First-principles data

Formula, Case, Theory, Alloy formation energy referenced to the corresponding Hf₂PS₂Cl and Hf₂PSe₂Cl sheets [meV/atom]
Hf₄P₂Se₃SCl₂, sheet, PBEsol, 3.107